First-principles data

According to r2SCAN with HSE06 band edges, a Mg_{Al} center in AlF3 (aluminium fluoride) (space group Cmcm) (position 4a, x/a = 0, y/b = 0, z/c = 0) (remark: further charges may be stable) has a transition level ε(0/-1) measured from the VBM of 3.28 eV and a transition level ε(0/-1) measured down from the CBM of 6.98 eV. At the HSE06 level, a randomly mixed alloy of ZnxMg1−xTiO3 (x = 0.75) (space group R-3) shows a theoretical fundamental gap including spin–orbit effects of 4.82 eV, a theoretical minimum direct band gap of 4.88 eV and a theoretical bowing constant of the band gap of 0.50 eV. At the r2SCAN+rVV10 level, the (010) surface of InSbS (space group Cm) (terminated by InSbS over InSbS, from the bulk band edges) shows an ionization potential (IP) of 5.10 eV. According to HSE06, the Y_{Zr}–Y_{Zr} complex in ordered Hf0.5Zr0.5O2 (space group Pc) (chemically ordered alloy) (remark: shallow levels aren't counted) has a most negative thermodynamically stable charge state of -2 e. At the HSE06 level, the Mg_{In}–Zn_{In} complex in InP (indium phosphide) shows a pairing energy (Fermi level at the valence band maximum, positive = bound) of 0.04 eV, a pairing energy (Fermi level in the middle of the gap, positive = bound) of -0.30 eV, a pairing energy (Fermi level at the conduction band minimum, positive = bound) of -0.30 eV and a pairing energy (neutral defects, positive = bound) of 0.04 eV. At the r2SCAN level, the (001) surface of Sn(SeO3)2 (tin(IV) selenite) (space group P21/c) (terminated by SeO over O and O) shows a surface energy σ of 0.62 J/m2. According to r2SCAN, CoSc7Cl12 (space group R-3) has a heat of formation of -2.08 eV/atom. At the r2SCAN with HSE06 band edges level, an Al_{Si} center in Li5La5Si4N12 (space group P-4b2) (remark: further charges may be stable) shows an emission FWHM at 300 K for electron capture in charge state 0 of 0.48 eV.